First-principles data

* TlCuPO4 [C2/c]: DFT-r2SCAN rms displacement at 298 K (P, a) 0.100 Å, rms displacement at 298 K (P, b) 0.094 Å, rms displacement at 298 K (P, c) 0.092 Å, rms displacement at 298 K (O, a) 0.130 Å, rms displacement at 298 K (O, b) 0.122 Å, rms displacement at 298 K (O, c) 0.113 Å
* VPt6Sb [P4/mmm]: DFT-r2SCAN universal anisotropy index 0.15
* Ti4Ru3Ir [Pmmm]: DFT-r2SCAN field gradient Vzz (Ir) 11.6 ×10²¹ V/m², field gradient's asymmetry (Ir) 0.12, quadrupole coupling size (Ir) 228 MHz, highest NQR line (Ir) 114 MHz
* Ta2Ru3Sn [Pmmm]: DFT-r2SCAN mean Bader charge (Ta) 1.28 e, mean Bader charge (Ru) -1.01 e, mean Bader charge (Sn) 0.46 e
* Ba2Ni3O8 [C2/m], holes: HSE06 with spin–orbit coupling Seebeck coefficient at 300 K (doping 1e+18 per cm³) 711 μV/K, Seebeck coefficient at 300 K (doping 1e+19 per cm³) 512 μV/K, Seebeck coefficient at 300 K (doping 1e+20 per cm³) 314 μV/K, Seebeck coefficient at 300 K (doping 1e+21 per cm³) 123 μV/K
* inverse spinel CoFe2O4 [Imma]: revPBE calculated band gap 0.00 eV
* CuVO4 [Imma], 600 K: r2SCAN+rVV10 four phonon percent of heat carrying phonons scattering 26, tunnelling percent of conductivity 20
* Tl2CdSnS4 [I-42m]: r2SCAN+rVV10 rms displacement along one axis at 0 K (Tl) 0.050 Å, rms displacement along one axis at 0 K (Cd) 0.050 Å, rms displacement along one axis at 0 K (Sn) 0.041 Å, rms displacement along one axis at 0 K (S) 0.058 Å
* ordered Mg0.5Cd0.5Te [P-4m2]: r2SCAN+rVV10 and r2SCAN hole polaron mass 0.85 m_e
* Ba3ReN4 [Pmn21]: DFT-r2SCAN nearest neighbours (Re–N) 1.82 Å, nearest neighbours (Ba–N) 2.54 Å
* AlTaO4 [C2/m], tantalum vacancy: r2SCAN with HSE06 band edges unpaired electrons (charge +3) 2
* Ca8PN4 [F-43m]: DFT-r2SCAN formation energy -0.95 eV per atom
* CoCr2Te4 [C2/m]: r2SCAN with spin–orbit coupling orbital moments (spins along [0.55 0 1], Co) 0.067 μB, orbital moments (spins along [0.55 0 1], Cr) 0.021 μB, orbital moments (spins along [−0.39 0 1], Co) 0.071 μB, orbital moments (spins along [−0.39 0 1], Cr) 0.020 μB
* CuMgVO4 [Cmcm], V on Mg's site: r2SCAN with HSE06 band edges (remark: further charges may be stable) zero phonon line (hole capture at charge 0) 1.43 eV, relaxation energy (hole capture at charge 0) 0.34 eV, mean phonon energy (hole capture at charge 0) 64 meV, emission peak if radiative (hole capture at charge 0) 1.09 eV, emission width at 300 K (hole capture at charge 0) 0.38 eV
* AgZn2F5 [Cmcm]: r2SCAN with spin–orbit coupling undoped Seebeck coefficient (a, 900 K) -554 μV/K, undoped Seebeck coefficient (b, 900 K) -1049 μV/K, undoped Seebeck coefficient (c, 900 K) -1032 μV/K
* Ba2RhIrSi2 [P-4m2]: r2SCAN+rVV10 resistivity times mean free path along worst axis 71.7 ×10⁻¹⁶ Ω m²
* orthorhombic P(010)/SiO2(101) [I-42d]: r2SCAN+rVV10 with HSE06 band edges valence offset (film less substrate) 5.59 eV, conduction offset (film less substrate) -1.84 eV
* Co4Ni2Ir3 [C2/m]: r2SCAN with spin–orbit coupling magnetic anisotropy constant 2.14 MJ/m³, magnetic anisotropy energy 0.24 meV per magnetic atom, magnetic anisotropy field 4.8 T, magnetic hardness parameter 1.47, bound on the energy product 249 kJ/m³
* Y2MgCo [P4/mmm]: r2SCAN with spin–orbit coupling magnetic anisotropy constant -0.046 MJ/m³, magnetic anisotropy energy -0.028 meV per magnetic atom
* KOsOCl4 [C2/m]: r2SCAN+rVV10 shifted to the HSE06 gap direct absorption at 589 nm 0.24 per μm
* high-temperature monoclinic BiPO4, substitutional lead impurity at the bismuth site, at the chemical potential limit most favorable to the defect: r2SCAN with HSE06 band edges formation energy with Fermi level in mid gap -0.10 eV
* Ba2IrCuN [P4/mmm], Ir-193 Moessbauer spectrometry: r2SCAN+rVV10 quadrupole splitting (Ir) -9.26 mm/s, field gradient Vzz (Ir) -60.0 ×10²¹ V/m², field gradient's asymmetry (Ir) 0.00
* Mn2N [Cmcm]: DFT-r2SCAN resistivity times mean free path along worst axis 146 ×10⁻¹⁶ Ω m²
* Nb2Mn3Ni [R-3m]: r2SCAN with spin–orbit coupling orbital moments (spins along [−0.38 −0.76 1], Mn) 0.007 μB, orbital moments (spins along [0.50 1 0.10], Mn) 0.008 μB
* Y4Ga2S [C2/m]: DFT-r2SCAN fastest magnon speed 37 km/s, slowest magnon speed 25 km/s
* Ta3V8Au [P3m1]: DFT-r2SCAN field gradient Vzz (Au) 2.69 ×10²¹ V/m², field gradient's asymmetry (Au) 0.00, quadrupole coupling size (Au) 35.6 MHz, highest NQR line (Au) 17.8 MHz
* Cu2SnTe3 [Imm2]: r2SCAN+rVV10 rms displacement along one axis at 0 K (Cu) 0.052 Å, rms displacement along one axis at 0 K (Sn) 0.041 Å, rms displacement along one axis at 0 K (Te) 0.040 Å
* Rh3Au2Bi8 [Cmmm]: r2SCAN+rVV10 field gradient Vzz (Au) 3.54 ×10²¹ V/m², field gradient's asymmetry (Au) 0.20, quadrupole coupling size (Au) 46.8 MHz, highest NQR line (Au) 23.6 MHz
* ZrBr [R-3m]: r2SCAN with spin–orbit coupling (remark: The undoped crystal's own electrons and holes change the coefficient by 10 μV/K or more up to 10²⁰ per cm³ at 300 K, up to 10²⁰ at 600 K and up to 10²⁰ at 900 K, and the second set's often at heavier doping and lower temperature too. Those values, of which some even have their sign reversed, hang on the gap, and on giving electrons and holes the same relaxation time. r2SCAN usually makes a gap too narrow. HSE06 gives these bands a gap of 0.13 eV) undoped Seebeck coefficient (a, 300 K) 12 μV/K
* CaIrGaAl [Cmc21]: DFT-r2SCAN quadrupole coupling size (Ir) 291 MHz, highest NQR line (Ir) 146 MHz
* LaY2Ir2PtZn3 [Amm2], 193Ir Mössbauer spectrum: DFT-r2SCAN quadrupole splitting (Ir) 3.63 mm/s, field gradient Vzz (Ir) 22.6 ×10²¹ V/m², field gradient's asymmetry (Ir) 0.49
* PbZrS3 [Pnma]: HSE06 with spin–orbit coupling undoped Seebeck coefficient (a, 900 K) -66 μV/K, undoped Seebeck coefficient (b, 900 K) -363 μV/K, undoped Seebeck coefficient (c, 900 K) 586 μV/K